{"compound": "B substituting for one Al atom at a depth of 2.1 Å in Al/Ru-terminated RuAl(110)", "method": "rev-vdW-DF2", "remark": "this method missed its lab check on pure metals", "energy change on replacing one aluminum atom with boron drawn from gaseous BH3 less 3/2 H2, the removed atom going to solid aluminum [eV]": 0.69, "segregation energy relative to the equivalent site 4.2 Å below the surface (negative if this site is favored) [eV]": -0.23}
{"compound": "Mo on Zr's site in amorphous Cu50Zr50", "system": "mean over sites", "method": "PBEsol on r2SCAN geometries", "remark": "not checked against measurements; a learned potential made the glass; only 1 site gave a value", "substitutional defect formation energy (bulk Mo and bulk Zr reservoirs) [eV]": 0.99}
{"compound": "B-doped W(100) (one substitutional B in the topmost layer)", "system": "B relaxes off the site", "method": "r2SCAN+rVV10 on rescaled rev-vdW-DF2 geometries", "remark": "the same calculation in rev-vdW-DF2 missed its lab check on pure metals", "energy change on replacing one tungsten atom with boron drawn from gaseous BH3 less 3/2 H2, the removed atom going to solid tungsten [eV]": -1.73, "segregation energy relative to the equivalent site 4.6 Å below the surface (negative if this site is favored) [eV]": -3.96}
{"compound": "single Ru-for-Mo substitution 1.1 Å under the terminating Si plane of tetragonal MoSi2(112)", "method": "r2SCAN+rVV10 on rescaled rev-vdW-DF2 geometries", "remark": "the same calculation in rev-vdW-DF2 missed its lab check on pure metals", "E_sub (Ru replacing Mo, solid Ru and Mo as references) [eV]": -0.31, "segregation energy relative to the equivalent site 5.0 Å below the surface (negative if this site is favored) [eV]": -0.39}
{"compound": "C substituting for one Co atom at a depth of 0.9 Å in Co/Si-terminated CoSi(100)", "system": "C relaxes off the site", "method": "RPBE on rescaled rev-vdW-DF2 geometries", "remark": "the same calculation in rev-vdW-DF2 missed its lab check on pure metals; the clean slab may be magnetic", "substitutional defect formation energy E_f (μ_C from gas-phase CH4 minus 2 H2, μ_Co from the ferromagnetic elemental solid) [eV]": 4.30}
{"compound": "one O atom filling a monovacancy 4.5 Å beneath the Ti(0001) surface", "system": "O relaxes off the site", "method": "rev-vdW-DF2", "remark": "this method missed its lab check on pure metals; magnetic, but relaxed without spin", "O-for-Ti substitutional energy with μ(O) = E(H2O, gas) − E(H2, gas) and μ(Ti) = E(solid Ti) per atom [eV]": -1.43}
{"compound": "single Zn impurity on a lattice site in the uppermost plane of the stepped (211) surface of Rh", "method": "rev-vdW-DF2", "remark": "this method missed its lab check on pure metals", "E_sub (Zn replacing Rh, solid Zn and Rh as references) [eV]": -1.40, "segregation energy relative to the equivalent site 4.5 Å below the surface (negative if this site is favored) [eV]": -1.10}
{"compound": "Rh in place of one Al atom 4.4 Å below the Al/Ir-terminated IrAl(110) surface", "method": "BEEF-vdW on rescaled rev-vdW-DF2 geometries", "remark": "the same calculation in rev-vdW-DF2 missed its lab check on pure metals", "E_sub (Rh replacing Al, solid Rh and Al as references) [eV]": 3.31}
{"compound": "substitutional B on one Si site 1.4 Å below the Si-terminated NiSi2(111) surface", "method": "RPBE on rescaled rev-vdW-DF2 geometries", "remark": "the same calculation in rev-vdW-DF2 missed its lab check on pure metals", "energy change on replacing one silicon atom with boron drawn from gaseous BH3 less 3/2 H2, the removed atom going to solid silicon [eV]": 0.69, "segregation energy relative to the equivalent site 4.6 Å below the surface (negative if this site is favored) [eV]": -0.03}
{"compound": "Si substituting for one Ir atom 0.7 Å beneath the stepped Ir(211) surface", "method": "RPBE on rescaled rev-vdW-DF2 geometries", "remark": "the same calculation in rev-vdW-DF2 missed its lab check on pure metals", "E_sub (Si replacing Ir, solid Si and Ir as references) [eV]": -1.37, "segregation energy relative to the equivalent site 4.6 Å below the surface (negative if this site is favored) [eV]": -1.13}
{"compound": "Si substituting for one Rh atom at a depth of 2.3 Å in Al/Rh-terminated RhAl(110)", "method": "RPBE on rescaled rev-vdW-DF2 geometries", "remark": "the same calculation in rev-vdW-DF2 missed its lab check on pure metals; metastable, as a structure with a displaced host atom lies lower", "E_sub (Si replacing Rh, solid Si and Rh as references) [eV]": 2.57, "segregation energy relative to the equivalent site 4.3 Å below the surface (negative if this site is favored) [eV]": -0.81}
{"compound": "one Sn atom filling a monovacancy 2.1 Å beneath the Mo(110) surface", "method": "r2SCAN+rVV10 on rescaled rev-vdW-DF2 geometries", "remark": "the same calculation in rev-vdW-DF2 missed its lab check on pure metals", "E_f(Sn_Mo) with μ_Sn from solid α-Sn and μ_Mo from solid Mo [eV]": 0.79, "segregation energy relative to the equivalent site 4.4 Å below the surface (negative if this site is favored) [eV]": 0.24}
{"compound": "Hf substituting for one Si atom at a depth of 2.6 Å in Si-terminated RhSi(011) (MnP structure)", "system": "axes b < a < c", "method": "RPBE on rescaled rev-vdW-DF2 geometries", "remark": "the same calculation in rev-vdW-DF2 missed its lab check on pure metals", "E_sub (Hf replacing Si, solid Hf and Si as references) [eV]": 0.22}
{"compound": "Ni-terminated δ-Ni2Si(100) with W substituted for one Ni atom 3.8 Å below the surface", "system": "axes b < a < c", "method": "BEEF-vdW on rescaled rev-vdW-DF2 geometries", "remark": "the same calculation in rev-vdW-DF2 missed its lab check on pure metals; the clean slab may be magnetic", "formation energy of substitutional W on the Ni site, referenced to solid W and ferromagnetic solid Ni [eV]": 1.79}
{"compound": "substitutional Ta at the Mo site 0.6 Å below the Si-terminated Mo3Si(110) surface", "method": "r2SCAN+rVV10 on rescaled rev-vdW-DF2 geometries", "remark": "the same calculation in rev-vdW-DF2 missed its lab check on pure metals", "E_sub (Ta replacing Mo, solid Ta and Mo as references) [eV]": -0.55, "segregation energy relative to the equivalent site 4.1 Å below the surface (negative if this site is favored) [eV]": -0.33}
{"compound": "Rh-substituted θ-CuAl2(001) (Al-terminated, one Al → Rh, site depth 2.3 Å)", "method": "r2SCAN+rVV10 on rescaled rev-vdW-DF2 geometries", "remark": "the same calculation in rev-vdW-DF2 missed its lab check on pure metals", "E_sub (Rh replacing Al, solid Rh and Al as references) [eV]": -0.96, "segregation energy relative to the equivalent site 4.7 Å below the surface (negative if this site is favored) [eV]": 0.00}
{"compound": "Ag in place of one Si atom 4.4 Å below the Si-terminated C54-TiSi2(111) surface", "system": "axes a < b < c", "method": "rev-vdW-DF2", "remark": "this method missed its lab check on pure metals; the clean surface is partly reconstructed", "E_sub (Ag replacing Si, solid Ag and Si as references) [eV]": 1.91}
{"compound": "Ga substituting for one Ni atom at a depth of 0.5 Å in Ni/Si-terminated NiSi(111)", "system": "axes b < a < c", "method": "RPBE on rescaled rev-vdW-DF2 geometries", "remark": "the same calculation in rev-vdW-DF2 missed its lab check on pure metals; a host atom moved far off its site", "formation energy of substitutional Ga on the Ni site relative to GaH3(g) − 3/2 H2(g) and ferromagnetic Ni(s) [eV]": -0.67, "segregation energy relative to the equivalent site 4.0 Å below the surface (negative if this site is favored) [eV]": -1.78}
{"compound": "Br substituting for one Co atom at a depth of 2.1 Å in Al/Co-terminated CoAl(110)", "system": "Br relaxes off the site", "method": "BEEF-vdW on rescaled rev-vdW-DF2 geometries", "remark": "the same calculation in rev-vdW-DF2 missed its lab check on pure metals; metastable, as a structure with a displaced host atom lies over 1 eV lower", "substitution energy with Br referenced to HBr(g) − ½ H2(g) and Co to ferromagnetic bulk Co [eV]": 4.47, "segregation energy relative to the equivalent site 4.1 Å below the surface (negative if this site is favored) [eV]": -1.38}
{"compound": "single Ta impurity on a lattice site in the uppermost plane of the stepped (10-15) surface of Ru", "method": "rev-vdW-DF2", "remark": "this method missed its lab check on pure metals", "E_sub (Ta replacing Ru, solid Ta and Ru as references) [eV]": -0.96, "segregation energy relative to the equivalent site 3.9 Å below the surface (negative if this site is favored) [eV]": -0.09}
{"compound": "substitutional Sn at the Ta site 1.2 Å below the Si-terminated TaSi2(10-12) surface", "system": "Sn relaxes off the site", "method": "RPBE on rescaled rev-vdW-DF2 geometries", "remark": "the same calculation in rev-vdW-DF2 missed its lab check on pure metals", "E_f(Sn_Ta) with μ_Sn from solid α-Sn and μ_Ta from solid Ta [eV]": 1.70}
{"compound": "Pt in place of one Cu atom 2.5 Å below the Cu(110) surface", "method": "BEEF-vdW on rescaled rev-vdW-DF2 geometries", "remark": "the same calculation in rev-vdW-DF2 missed its lab check on pure metals; run without spin, though it may be magnetic", "E_sub (Pt replacing Cu, solid Pt and Cu as references) [eV]": -0.44, "segregation energy relative to the equivalent site 3.7 Å below the surface (negative if this site is favored) [eV]": 0.16}
{"compound": "Al substituting for Ni in amorphous Ni50Zr50", "system": "mean over sites", "method": "RPBE on r2SCAN geometries", "remark": "not checked against measurements; a learned potential made the glass; only 2 sites gave a value", "substitutional defect formation energy (bulk Al and bulk Ni reservoirs) [eV]": 0.44}
{"compound": "In-doped Ta(110) (one substitutional In in the topmost layer)", "method": "RPBE on rescaled rev-vdW-DF2 geometries", "remark": "the same calculation in rev-vdW-DF2 missed its lab check on pure metals", "energy change on replacing one tantalum atom with indium drawn from gaseous InH3 less 3/2 H2, the removed atom going to solid tantalum [eV]": -2.53, "segregation energy relative to the equivalent site 4.6 Å below the surface (negative if this site is favored) [eV]": -1.13}
{"compound": "substitutional C on one Si site 6.1 Å below the Si-terminated CoSi2(111) surface", "method": "BEEF-vdW on rescaled rev-vdW-DF2 geometries", "remark": "the same calculation in rev-vdW-DF2 missed its lab check on pure metals; the thin clean slab is slightly more stable with its upper planes slid; a whole plane shifted sideways, so it may depend on the slab's size", "substitutional incorporation energy (C supplied by gaseous CH4 minus 2 H2, displaced Si going to crystalline Si) [eV]": 4.21}
{"compound": "substitutional W at the Ti site 1.3 Å below the Al-terminated Al3Ti(110) surface", "method": "rev-vdW-DF2", "remark": "this method missed its lab check on pure metals", "E_sub (W replacing Ti, solid W and Ti as references) [eV]": 0.63, "segregation energy relative to the equivalent site 4.0 Å below the surface (negative if this site is favored) [eV]": -0.06}
{"compound": "single Ni-for-Si substitution in the terminating Si plane of NbSi2(10-12)", "system": "Ni relaxes off the site", "method": "rev-vdW-DF2", "remark": "this method missed its lab check on pure metals", "substitutional defect formation energy E_f (μ_Ni from ferromagnetic bulk Ni, μ_Si from bulk Si) [eV]": 1.22, "segregation energy relative to the equivalent site 4.1 Å below the surface (negative if this site is favored) [eV]": -0.06}
{"compound": "substitutional C at the Si site 2.1 Å below the Sc-terminated ScSi(010) surface", "system": "axes c < a < b", "method": "BEEF-vdW on rescaled rev-vdW-DF2 geometries", "remark": "the same calculation in rev-vdW-DF2 missed its lab check on pure metals", "substitutional incorporation energy (C supplied by gaseous CH4 minus 2 H2, displaced Si going to crystalline Si) [eV]": 3.34}
{"compound": "substitutional Al on one Si site 1.5 Å below the Si-terminated IrSi(011) surface", "system": "axes b < a < c", "method": "BEEF-vdW on rescaled rev-vdW-DF2 geometries", "remark": "the same calculation in rev-vdW-DF2 missed its lab check on pure metals", "E_sub (Al replacing Si, solid Al and Si as references) [eV]": 0.30, "segregation energy relative to the equivalent site 4.5 Å below the surface (negative if this site is favored) [eV]": 0.04}
{"compound": "I-doped Pd(100) (one substitutional I in the topmost layer)", "system": "I relaxes off the site", "method": "RPBE on rescaled rev-vdW-DF2 geometries", "remark": "the same calculation in rev-vdW-DF2 missed its lab check on pure metals", "E_sub (I from HI(g) − ½H2(g), Pd to Pd(s)) [eV]": -1.09, "segregation energy relative to the equivalent site 3.9 Å below the surface (negative if this site is favored) [eV]": -1.83}
{"compound": "F in place of one N atom 2.4 Å below the N-terminated ε-TaN(10-11) surface", "method": "RPBE on rescaled rev-vdW-DF2 geometries", "remark": "the same calculation in rev-vdW-DF2 missed its lab check on pure metals; magnetic, but relaxed without spin; metastable, as the impurity lies over 1 eV lower away from the site", "substitution energy (F taken from gaseous HF minus ½ H2, N returned to gaseous NH3 minus 3/2 H2) [eV]": 3.28, "segregation energy relative to the equivalent site 4.8 Å below the surface (negative if this site is favored) [eV]": -0.27}
{"compound": "O substituting for one Sc atom at a depth of 4.9 Å in Al/Sc-terminated Al3Sc(111)", "system": "O relaxes off the site", "method": "r2SCAN+rVV10 on rescaled rev-vdW-DF2 geometries", "remark": "the same calculation in rev-vdW-DF2 missed its lab check on pure metals", "O-for-Sc substitutional energy with μ(O) = E(H2O, gas) − E(H2, gas) and μ(Sc) = E(solid Sc) per atom [eV]": 1.93}